DFT results

* ordered Cs0.5Rb0.5Na2As0.75P0.25 (space group Fmm2, orthorhombic): DFT (PBEsol) mean atomic volume 32 Å3/atom
* ordered Mg0.5Zn0.5Se0.125Te0.875 (space group Pmm2, orthorhombic): DFT (r2SCAN) mean atomic volume 30 Å3/atom
* Ti4SnBiN2 (space group P-6m2, hexagonal): r2SCAN+SOC mean atomic volume 15 Å3/atom
* ordered ZrIrSi0.5Ge0.5 (space group Pmn21, orthorhombic): mBEEF mean atomic volume 16 Å3/atom
* C14 CeOs2 (space group P63/mmc): PET-OMat-S (machine-learned potential) mean atomic volume 18 Å3/atom
* VCoGe (space group Pnma, orthorhombic): CHGNet 0.3.0 (machine-learned potential) (remark: doubtful: it relaxed to a cell whose proportions differ from the given one's by over 8%) mean atomic volume 13 Å3/atom
* YTaIr2Sb2 (space group Pmn21, orthorhombic): DFT (r2SCAN) mean atomic volume 21 Å3/atom
* VCrFe10Pd4 (space group Cmmm, orthorhombic): DFT (PBEsol) (remark: doubtful) mean atomic volume 12 Å3/atom
* IrBiS (space group Pca21, orthorhombic): DFT (PBEsol) mean atomic volume 19 Å3/atom
* ordered Al0.5In0.25Ga0.25Se0.5S0.5 (space group Cm, monoclinic): r2SCAN+D3(BJ) mean atomic volume 24 Å3/atom
* ThP2S6 (space group P42/m, tetragonal): DFT (PBEsol) mean atomic volume 26 Å3/atom
* Rb2TeSe2 (space group Cmc21, orthorhombic): DFT (PBEsol) mean atomic volume 33 Å3/atom